yttrium copper antimonide (YCuSb2) (#129) | r2SCAN+rVV10 | particle elongation (Gibbs–Wulff construction) 1 | flatness of the Wulff polyhedron 1.07 | fraction of the Wulff shape covered by the predominant {hkl} family 20 % | average surface energy γ_avg of the Wulff particle 0.95 J/m^2 | formation energy E_f of 5 nm NPs -0.553 eV atom⁻¹ | Wulff shape sphericity Ψ 0.97
Ca2NF (R-3m) | r²SCAN | theoretical density 3.07 g/cm^3 | E_compound − E_competing phases -70 meV/atom | atomisation energy per atom 4.72 eV atom⁻¹
Bi3AsTe2 (C2/c), (100) surface | r2SCAN+rVV10 | surface formation energy 0.2 J/m^2
CoAsS (Pmn21) | r2SCAN+rVV10 | total magnetic moment per atom 0.0 μB/atom
YSbSe3 (R3m) | rev-vdW-DF2 | theoretical density 5.40 g/cm^3 | E_compound − E_competing phases 42 meV/atom
Mg3V2O8 (Cmce) | G0W0 from r2SCAN | theoretical lowest direct G₀W₀ quasiparticle gap including SOC 5.86 eV | theoretical offset of the smallest direct gap above the band gap in G0W0 with SOC 0.00 eV
C2 Hf6 N3 (#162), dilute Ti solute | r²SCAN | E_sol(Ti) 0.22 eV | ΔH_sol(Ti) at saturation 0.51 eV | Ti impurity relaxation volume Ω_rel -3.8 Å³
NbPd6Ag intermetallic (#65), (001) surface plane | r²SCAN | surface formation energy 1.5 J/m^2
HfTeSe4 (P2/m) | r2SCAN+rVV10 | theoretical density 6.43 g/cm^3 | E_compound − E_competing phases 31 meV/atom | atomisation energy per atom 4.09 eV atom⁻¹
(10-10) S1 Sb3 Zr5 surface (#193), slab: large | RPBE | CO adsorption energy using the revised PBE functional of Hammer, Hansen and Nørskov -1.96 eV
Mg2ZrCu (P4/nmm) | r²SCAN | total magnetic moment per atom 0.0 μB/atom
lanthanum nickel telluride (La2Ni2Te) (#187) | r2SCAN+rVV10 | bulk modulus K 73 GPa